Calculated properties

Formula, Case, Method, Remark, "Integrated IR absorption intensity per cell, polarised along the surface normal [km/mol]"
"β-Si3N4(0001) (NH2: 6.0 nm⁻², NH: 6.0 nm⁻²)", "band of the scissor of NH2 bonded to Si (6 modes per cell) at the reacting site after the step N-H* + MoF6 → N-MoF5* + HF, 1.5 nm² cell", r2SCAN+rVV10, not checked against measurements; the product may have lower forms, 150
clean Si(001)-2×1, "band of the bend of SiH bonded to Ge and two Si (2 modes per cell) at the reacting site after the step SiH2Cl2(g) → SiHCl2* + H* (at the two atoms of one dimer (bare Si and bare Ge)), 2.4 nm² cell", PBEsol, not checked against measurements; the product may have lower forms, 0.4